Q: What does PBEsol (partly with r²SCAN force constants) + T-matrix and Boltzmann transport give for Si-site B (BSi) in 3C-SiC (-1 charge state, excluding phonon scattering by free carriers) (remark: the same calculation in r2SCAN missed its lab check on dopants that give free carriers; the defect's scattering is probably a little low)?
A: The defect concentration for a 10% reduction in lattice thermal conductivity at 300 K is 4.2e+19 per cm³ and the defect concentration for a 50% reduction in lattice thermal conductivity at 300 K is 8.3e+20 per cm³.